Calculated properties

crystal  case  functional  remark  result
reaction Ir(C2H4)2(acac)* → Ir(C2H4)2* + acac* on Ir(111) precovered with 23.0 B per nm²  1.61 nm² cell, acac: acetylacetonate  harmonic transition-state theory on RPBE//rev-vdW-DF2  the layer has a lower arrangement that the search missed; the barrier may be too high, as the path starts above the reactants' lowest state; the search may have missed a lower arrangement of the layer; the saddle is mainly another motion than the bond's breaking; may be too fast, as any rise to the separated fragments isn't counted  log10 kf(200 °C) in s⁻¹ 10.3; log10 kf(300 °C) in s⁻¹ 10.9; log10 kf(400 °C) in s⁻¹ 11.3; log10 of the reactive sticking coefficient at 300 °C -5.2
amorphous oxide of Ga and Zn in the atomic ratio 2:1  Ga atom (neighbours O at 1.82, 1.84 and 1.91 Å; H at 1.60 Å; nearest metal Ga at 2.68 Å; 1.6 Å from the defect) at an O vacancy with two H 3.4 and 5.8 Å away (charge +2; as one H on metal and a hydroxyl; the missing O was bonded to 2 Ga and 1 Zn; the metals nearest to the vacant site are Ga at 1.7 Å, Ga at 2.0 Å, Zn at 2.2 Å, Ga at 3.3 Å and Zn at 3.4 Å)  HSE06 ΔSCF on r2SCAN geometries  not checked against measurements; a learned potential made the glass; includes a lasting rearrangement of the glass; without the cell's charged background, about 0.2 eV higher per unit of positive charge  Ga 2p core-level shift (CLS) from the mean Ga binding energy in the pristine film 0.05 eV
amorphous multicomponent oxide with In, Ga and Zn cations in a mole ratio of 5:1:6  O atom (bonded to 2 In and 2 Zn; to 2 In and 3 Zn without the defect; 2.78 Å from the defect) at an O vacancy (charge +2; the missing O was bonded to 1 In and 2 Zn; nearest metals In at 2.2 Å, Zn at 2.7 Å, Zn at 2.8 Å, Zn at 2.8 Å and Zn at 3.0 Å)  LAK on r2SCAN geometries  such values missed their lab check; a learned potential made the glass; includes a lasting rearrangement of the glass  ¹⁷O QCC (C_Q) 1.69 MHz
reaction Rh(acac)(cod)* → Rh(acac)* + cod* on Rh(211) precovered with 7.9 NH per nm²  1.78 nm² cell, acac: acetylacetonate, cod: 1,5-cyclooctadiene  harmonic transition-state theory on r2SCAN+rVV10//rev-vdW-DF2  the same calculation in rev-vdW-DF2 missed its lab check on clean surfaces' barriers; the surface itself rearranges; the path may rise further; only an estimate, as no saddle converged; the slab's lower magnetic state isn't used; may be too fast, as any rise to the separated fragments isn't counted  log10 kf(200 °C) in s⁻¹ -5.6; log10 kf(300 °C) in s⁻¹ -2.5; log10 kf(400 °C) in s⁻¹ -0.3; log10(sr) at 300 °C, with sr the reactive sticking coefficient without blocking by the layer -7.0